Simulation summary

DFT-HSE06 predicts that ZrGeO4 (zirconium orthogermanate) in Cmmm has a ΔE_f of -2.53 eV atom⁻¹. DFT-r2SCAN predicts that CrMg4S5 in C2/m has a ΔE_f of -1.49 eV atom⁻¹. r²SCAN+rVV10 gives In4BaTe7 in P4/mbm a ΔE_f of -0.61 eV atom⁻¹. DFT-r2SCAN gives Bi7Rh2Hf18 in P-62m a ΔE_f of -0.31 eV atom⁻¹. DFT-r2SCAN predicts that Pt4Tm3 in R-3 has a ΔE_f of -1.38 eV atom⁻¹. DFT-r2SCAN gives Al2CuNi in Fm-3m a ΔE_f of -0.47 eV atom⁻¹. optB86b-vdW gives Mo2SiSe2S4 in C2/m a ΔE_f of -0.75 eV atom⁻¹. DFT-r2SCAN gives Rb4SnO4 in P-421c a ΔE_f of -1.59 eV atom⁻¹. r²SCAN+U predicts that Ba2CaWO6 (barium calcium tungsten oxide) in I4/m has a ΔE_f of -3.07 eV atom⁻¹. r²SCAN+U predicts that CrVO4 in Imma has a ΔE_f of -2.33 eV atom⁻¹. DFT-r2SCAN predicts that TiGeSi in Fdd2 has a ΔE_f of -0.43 eV atom⁻¹. DFT-r2SCAN predicts that SnIn7O12 in R-3 has a ΔE_f of -1.78 eV atom⁻¹.